DFT results

| Formula | Space group | Method | E_f [eV atom⁻¹] | observed |
|---|---|---|---|---|
| orthorhombic vanadium aluminum carbide V3AlC | Cmcm, orthorhombic | r2SCAN | -0.43 | - |
| tetragonal Sr-Pd-Ag-Ga compound SrPdAgGa2 | P4/nmm, tetragonal | r2SCAN | -0.52 | - |
| orthorhombic Ba-Ag-Sn compound Ba6Ag5Sn | Immm, orthorhombic | r2SCAN | -0.33 | - |
| trigonal potassium calcium plutonium chloride KCaPuCl6 | P-31c, trigonal | r2SCAN+rVV10 | -2.54 | - |
| monoclinic Ba(VO)2(HSeO3)2(SeO3)2 | P2_1/c, monoclinic | r2SCAN+U | -1.61 | - |
| orthorhombic magnesium beryllium boride MgBeB14 | Imma, orthorhombic | r2SCAN | -0.15 | - |
| Zr2V4Zn3C3 | C2/c | r2SCAN | -0.61 | - |
| Hf4Cr4Si7 | I4/mmm | r2SCAN | -0.56 | - |
| rhombohedral cesium sodium manganese chloride Cs3Na3MnCl8 | R-3m, rhombohedral | r2SCAN+U+rVV10 | -2.03 | - |
| NaFeN | P21/c | r2SCAN | -0.22 | - |
| orthorhombic Ti-V-Ga compound Ti6VGa | Amm2, orthorhombic | r2SCAN | -0.13 | - |
| CaLaON | P4/mmm | r2SCAN | -2.30 | - |
| MoF5 | Pbcm | r2SCAN+U+rVV10 | -2.61 | MoF5 (monoclinic, C2/m): formation enthalpy -1387.4 kJ/mol (298 K) |
| Sc3Mn3Al7Si5 | P63/mmc | r2SCAN | -0.46 | - |
| orthorhombic Sc-Mn-Ru compound ScMnRu | Imma, orthorhombic | r2SCAN | -0.38 | - |
| CoSn2F11 | Ibam | r2SCAN+U | -2.38 | - |
| hexagonal La-Mg-Al compound LaMgAl | P6_3mc, hexagonal | r2SCAN | -0.30 | - |
| RbGdAgTe3 | Cmcm | r2SCAN+rVV10 | -1.06 | - |
| BaMg9Ga2 | I41/amd | r2SCAN | -0.15 | - |
| cubic zirconium titanium nitride Zr3TiN | Pm-3m, cubic | r2SCAN | -0.78 | - |
| tetragonal Ag-Au-Zn compound Ag2Au9Zn | P4/mmm, tetragonal | r2SCAN | -0.08 | - |
| Mg2Ga2SeS4 | P-3m1 | r2SCAN+rVV10 | -1.16 | - |
| hexagonal scandium platinum silicide ScPtSi | P-62m, hexagonal | r2SCAN | -1.22 | - |
| monoclinic Y-Ni-Ga-Al compound Y2Ni2GaAl | Pm, monoclinic | r2SCAN | -0.61 | - |